First-principles data

We ran the Bethe-Salpeter equation (on r2SCAN's bands, from G0W0's gap) on As3BGa2O12 (No. 5) (gap: G0W0) and found that its calculated excitation energy of the lowest bright exciton (using the G0W0 quasiparticle gap) is 6.73 eV.
We ran the Bethe-Salpeter equation (on r2SCAN's bands, from G0W0's gap) on B2Na2O7Sb2 (No. 164) (gap: G0W0) and found that its calculated excitation energy of the lowest bright exciton (using the G0W0 quasiparticle gap) is 4.34 eV.
When GaPO4 (C2221) (gap: G0W0) is calculated with the Bethe-Salpeter equation (on r2SCAN's bands, from G0W0's gap), the calculated excitation energy of the lowest bright exciton (using the G0W0 quasiparticle gap) is 7.94 eV.
We ran the Bethe-Salpeter equation (on r2SCAN's bands, from G0W0's gap) on BGaO4Sn (No. 26) (gap: G0W0) and found that its calculated excitation energy of the lowest bright exciton (using the G0W0 quasiparticle gap) is 4.31 eV.
When layered perovskite Ca3O7Ti2 (gap: G0W0) is calculated with the Bethe-Salpeter equation (on r2SCAN's bands, from G0W0's gap), the calculated excitation energy of the lowest bright exciton (using the G0W0 quasiparticle gap) is 4.11 eV.
We ran the Bethe-Salpeter equation (on r2SCAN's bands, from G0W0's gap) on Cs2P2S6 (No. 71) (gap: G0W0) and found that its calculated excitation energy of the lowest bright exciton (using the G0W0 quasiparticle gap) is 3.69 eV.
We ran the Bethe-Salpeter equation (on r2SCAN's bands, from G0W0's gap) on AsBF7Rb (No. 2) and found that its calculated excitation energy of the lowest bright exciton (using the G0W0 quasiparticle gap) is 7.51 eV.
When Na2NbO6Ta (No. 148) (gap: G0W0) is calculated with the Bethe-Salpeter equation (on r2SCAN's bands, from G0W0's gap), the calculated excitation energy of the lowest bright exciton (using the G0W0 quasiparticle gap) is 5.14 eV.
When CsPHF5 (P1) (gap: G0W0) is calculated with the Bethe-Salpeter equation (on r2SCAN's bands, from G0W0's gap), the calculated excitation energy of the lowest bright exciton (using the G0W0 quasiparticle gap) is 9.62 eV.
When BeGeN2 (No. 33) is calculated with the Bethe-Salpeter equation (on r2SCAN's bands, from G0W0's gap), the calculated excitation energy of the lowest bright exciton (using the G0W0 quasiparticle gap) is 5.39 eV.
When o-BH4Li (gap: G0W0) is calculated with the Bethe-Salpeter equation (on r2SCAN's bands, from G0W0's gap), the calculated excitation energy of the lowest bright exciton (using the G0W0 quasiparticle gap) is 8.82 eV.
We ran the Bethe-Salpeter equation (on r2SCAN's bands, from G0W0's gap) on Ba2ClInO3 (No. 129) and found that its calculated excitation energy of the lowest bright exciton (using the G0W0 quasiparticle gap) is 4.27 eV.
When Na3O3PSe (No. 161) is calculated with the Bethe-Salpeter equation (on r2SCAN's bands, from G0W0's gap), the calculated excitation energy of the lowest bright exciton (using the G0W0 quasiparticle gap) is 6.10 eV.
When As2BaGa2O7 (No. 148) (gap: G0W0) is calculated with the Bethe-Salpeter equation (on r2SCAN's bands, from G0W0's gap), the calculated excitation energy of the lowest bright exciton (using the G0W0 quasiparticle gap) is 5.53 eV.
When O8S3 (No. 1) (gap: G0W0) is calculated with the Bethe-Salpeter equation (on r2SCAN's bands, from G0W0's gap), the calculated excitation energy of the lowest bright exciton (using the G0W0 quasiparticle gap) is 5.59 eV.
We ran the Bethe-Salpeter equation (on r2SCAN's bands, from G0W0's gap) on As2O3 (No. 9) (gap: G0W0) and found that its calculated excitation energy of the lowest bright exciton (using the G0W0 quasiparticle gap) is 5.42 eV.